optB88-vdW//rev-vdW-DF2 predicts that N(CH3)3/Ni(111) (surface cell area 0.85 nm²) (remark: not checked against measurements) has a ΔE_ads per adsorbate (mean, 1.2 nm^-2, negative = exothermic) of -1.20 eV and a ΔE_ads per adsorbate (mean, 2.4 nm^-2, negative = exothermic) of -0.98 eV.
PBEsol on HSE06 geometries gives a missing Si atom paired with substitutional C on the Si site in zincblende SiGe (an ordered alloy, charge +1, spin 1/2, about Cs symmetry, nucleus: Ge with 1 C at 2.07 Å and 2 Si at 2.47 Å, with the most spin) (remark: sensitive to the k-mesh; the isotropic part lacks core polarization) an a_iso(⁷³Ge) of -100 MHz and a ⁷³Ge dipolar hyperfine constant T (A∥ = a_iso + 2T) of -10.8 MHz.
RPBE//rev-vdW-DF2 predicts that the O-transfer step from adsorbed MoOI to the Mo(111) surface, MoOI* → MoI* + O* (remark: this method puts whole depositions too far uphill) has an energy of reaction with all species adsorbed separately of 0.49 eV.
r2SCAN+rVV10 gives bis(cyclopentadienyl)ruthenium adsorbed on a full inhibitor layer of acetylacetone (enol) (bound by Hacac → C5H7O2* + ½ H2; 2.7 per nm²), less one molecule per cell, on bare Cu(111) (1.48 nm² cell) a shortest adsorbate–surface H–Cu distance (H of the adsorbate, Cu of the surface) of 2.68 Å, a z(Ru, precursor) − z(top heavy atom, undisturbed layer) of 0.9 Å and an adsorbate net charge from Bader analysis of -0.05 e.
r2SCAN with semicore states predicts that an O atom (bonded to 1 In, 1 Ga and 1 Zn at 1.83 to 2.05 Å) in reduced-density amorphous InGaZnO4 (ρ = 4.75 g cm⁻³) (quenched structure 1, no defects) (remark: such values missed their lab check; a learned potential made the glass) has a ¹⁷O quadrupolar coupling constant C_Q of 4.46 MHz.
r2SCAN+rVV10 gives anatase TiO2:Zr (3 Zr_Ti per 8 f.u.) (SQS, no configurational averaging, zero stress, space group: P2) (remark: not checked against measurements) an effective coordination number (ECoN) of Ti of 5.8, a largest Ti displacement magnitude u_max from ideal positions of 0.09 Å and a largest O displacement magnitude u_max from ideal positions of 0.14 Å.
a collision-limit estimate on CCSD(T)//PBE0-D3(BJ) predicts that the gas-phase reaction ZrCl4(thf) → ZrCl4 + THF (thf: tetrahydrofuran) (remark: not checked against measurements) has a maximum possible log10 k∞ at 200 °C, k∞ in s⁻¹ of 7.7, a maximum possible log10 k∞ at 300 °C, k∞ in s⁻¹ of 9.5 and a maximum possible log10 k∞ at 400 °C, k∞ in s⁻¹ of 10.7.
vdW-DF2 gives 2,2,6,6-tetramethyl-3,5-heptanedione (enol) adsorbed on TiN(111), with a full layer of NH in the places of the next N (coverage 0.68 per nm², intact) (remark: not checked against measurements; an idealized termination) an adsorption energy, negative when adsorption is favourable of -0.73 eV.
r2SCAN + T-matrix and Boltzmann transport gives substitutional Mg on the Sn site in rutile SnO2 in No. 136 (charge state -2, free-carrier scattering neglected, defect concentration 1 × 10²⁰ cm⁻³) (remark: this method missed its lab check on dopants that give free carriers; the defect's scattering is probably a little low) an in-plane (⊥ c) lattice thermal conductivity at 300 K of 33.2 W/m·K and a lattice thermal conductivity along the c axis at 300 K of 45.9 W/m·K.
B2GP-PLYP-D3(BJ)//ωB97X-D3(BJ) gives the gas-phase ion-pair formation e⁻ + ZnEt(NH2) → Zn(NH2)⁻ + C2H5⁺ + e⁻ (remark: not checked against measurements) a thermodynamic threshold (T = 0 K) of 9.84 eV.
HSE06 (relaxed in HSE06) predicts that interstitial O2 in a-InGaZnO with In:Ga:Zn = 10:1:1 (adjacent to a void, where the charge 0 state is a triplet O2 molecule with one O bound to In (2.43 Å) and one bound to no metal) (remark: a learned potential made the glass; not checked against measurements, and a related check on crystals missed; one site in one model) has a (-2/0) thermodynamic transition level below the conduction band edge of 0.38 eV, a (-1/0) thermodynamic transition level below the conduction band edge of 0.55 eV and a (-2/-1) thermodynamic transition level below the conduction band edge of 0.22 eV.
PBE0-D3(BJ)//ωB97X-D3(BJ) gives the gas-phase dissociative ionization e⁻ + InMe2(iBu) → InMe2⁺ + iBu + 2 e⁻ (remark: not checked against measurements) a thermodynamic threshold (T = 0 K) of 8.26 eV.
r2SCAN+rVV10 predicts that anatase TiO2:B,Ta (1 B and 1 Ta at Ti sites, 8-formula-unit cell) (most stable configuration found, fully relaxed cell, P1 symmetry) (remark: not checked against measurements) has an effective coordination number (ECoN) of B of 3, a largest B displacement magnitude u_max from ideal positions of 1.13 Å, an average bond length dav of Ta of 1.954 Å, a length of the shortest bond to any tantalum atom of 1.860 Å, an effective coordination number (ECoN) of Ta of 5.6 and a largest Ta displacement magnitude u_max from ideal positions of 0.15 Å.
harmonic transition-state theory on rev-vdW-DF2 gives the surface step RhCl(PF3)2* + Zn* → Rh(PF3)2* + ZnCl* on the (111) face of rhodium (remark: this method missed its lab check on barriers; the saddle is only one stage's, and another may be higher; DFT didn't follow the whole path) a 200 °C forward rate constant per site at unit coverages, log10(k/s⁻¹) of 12.0, a 300 °C forward rate constant per site at unit coverages, log10(k/s⁻¹) of 12.1, a 400 °C forward rate constant per site at unit coverages, log10(k/s⁻¹) of 12.2 and a log10 of the reverse reaction rate per site in s⁻¹ at unit coverages and 300 °C of 12.4.
r2SCAN with HSE06 band edges gives W on Y's site in YAG (Y3Al5O12) in Ia-3d (remark: the carriers may be the host's own; a charge may not be stable) a minimum stable charge state of -1 e.
DD-PBE0 predicts that O-vacancy defect in a-In-Ga-Zn-O of metal composition In:Ga:Zn = 4:1:1 (atomic) (remark: a learned potential made the glass; not checked against measurements) has a std. dev. over sites of the lowest single-hop barrier for the vacancy to move, charge +2 of 0.24 eV.